{"formula": "La2BiTe", "sg": "R-3m", "xc": "DFT-PBEsol", "mean atomic volume [Å3/atom]": 34.0}
{"formula": "RuOs3Te4Se4", "sg": "C2/m, #12", "xc": "DFT-r2SCAN", "E_mix (ref. OsTeSe and RuTeSe, both P2/m) [meV per atom]": -1.157}
{"formula": "LaTl5S4", "sg": "C2/m, #12", "xc": "DFT-r2SCAN", "a-axis lattice constant [Å]": 18.51, "b lattice parameter [Å]": 4.234, "c-axis lattice parameter [Å]": 8.466, "crystal density [g/cc]": 6.923, "average nearest-neighbor distance [Å]": 2.905, "cell angle beta (conventional cell) [°]": 111.3}
{"formula": "SrHgO2", "sg": "R-3m, #166", "xc": "DFT-HSE06", "a-axis lattice constant [Å]": 3.860, "c-axis lattice parameter [Å]": 19.15, "crystal density [g/cc]": 6.457, "average nearest-neighbor distance [Å]": 2.115, "mean Hg–neighbor distance (2 nearest neighbors) [Å]": 1.974}
{"formula": "MnAg7AuCu2", "sg": "Cm, #8", "xc": "MACE-MPA-0 (machine-learned potential)", "vt (polycrystal) [km s⁻¹]": 1.642, "Debye temperature from elastic constants [K]": 215.3}
{"formula": "In4GeS3", "sg": "Pmmn, #59", "case": "(100)-oriented surface, 11.1 Å thick", "xc": "r2SCAN+SOC", "density of states within about 0.2 eV of the Fermi energy [states/eV per atom]": 0.271}
{"formula": "RbK2Bi", "sg": "P-6m2, #187", "case": "(11-20)-oriented surface, 6.2 Å thick", "xc": "WC", "VBM depth below vacuum [eV]": 1.24}
{"formula": "In2GaAlN4", "sg": "P-42m, #111", "case": "V_Ga^0 defect, 32-atom supercell", "xc": "DFT-PBEsol", "net spin magnetic moment per cell [Bohr magnetons]": 3, "largest local spin magnetic moment μ_spin [Bohr magnetons]": 0.450}
{"formula": "MgPt2", "sg": "I41/amd, #141", "case": "V_Pt^0 defect (next to 6 Mg and 6 Pt), 24-atom supercell", "xc": "DFT-HSE06", "density of states within about 0.4 eV of the Fermi energy [states/eV per atom]": 0.327}
{"formula": "LaBi2AlO6", "sg": "R3, #146", "case": "V_O^0 defect (3-fold site), 30-atom supercell", "xc": "B3LYP", "computed highest occupied to lowest unoccupied eigenvalue gap [eV]": 1.599}
{"formula": "SrCo2PAs", "sg": "I4mm, #107", "case": "(100)-oriented surface, 3.8 Å thick", "xc": "DFT-HSE06", "remark": "doubtful: it includes the strain energy of another functional's geometry", "specific surface energy [J/m2]": 0.80}
{"formula": "Ti2Co", "sg": "I4/mcm, #140", "case": "(100)-oriented surface, 8.7 Å thick", "xc": "DFT-PBEsol", "vacuum work function [eV]": 2.93}
{"formula": "Sc12InAl3", "sg": "P4/mmm", "case": "Tl substituting for Al (site 2 of 2), 1 in 6", "xc": "DFT-r2SCAN", "a-axis lattice constant [Å]": 4.464, "c-axis lattice parameter [Å]": 17.85, "mean dopant–neighbour distance over the 12 closest atoms [Å]": 3.185, "volume change per atom [%]": 0.807}
{"formula": "Ta3Nb2TiC6", "sg": "P1", "case": "neutral C vacancy (site 5 of 6), 24-atom cell", "xc": "DFT-r2SCAN", "density of states within about 0.4 eV of the Fermi energy [states/eV per atom]": 0.315}
{"formula": "Sr2MgZn", "sg": "P4/mmm, #123", "case": "(110)-oriented surface, 8.2 Å thick", "xc": "DFT-PBEsol", "specific surface energy [J/m2]": 0.58}
{"formula": "NbPd2", "sg": "Immm, #71", "case": "Bi_Nb defect, sublattice concentration 1/9", "xc": "OFR2", "remark": "doubtful: it includes the strain energy of another functional's geometry", "substitutional energy [eV]": 1.62}